## Si substituting for Al at the Σ3 (112)[1-10] symmetric tilt grain boundary in L12 Al3Sc, substituting for Al 1.8 Å from the boundary plane, one solute atom per 1.64 nm²
r2SCAN meta-GGA results
remark: not checked against measurements
segregation energy from a substitutional site in bulk Al3Sc (negative if bound): -0.23 eV